Computed values

We ran DFT-r2SCAN on Rb2As3 in Fmmm and found that its bulk modulus is 15 GPa.

We ran DFT-r2SCAN on Mn4Co8GaSi3 in #166 and found that its bulk modulus is 227 GPa.

We ran r2SCAN+rVV10 on Ag2HgGeSe3S in #1 and found that its bulk modulus is 43 GPa.

We ran r2SCAN+rVV10 on Si2Se in #74 and found that its bulk modulus is 68 GPa.

When SnVO4 in #109 is calculated with r2SCAN+U, the bulk modulus is 218 GPa.

We ran r2SCAN+U on LuMnO3 in Pnma and found that its bulk modulus is 182 GPa.

When SrAl2Ge2O8 in #147 is calculated with DFT-r2SCAN, the bulk modulus is 91 GPa.

When LiGeSbTe3 in #156 is calculated with r2SCAN+rVV10, the bulk modulus is 37 GPa.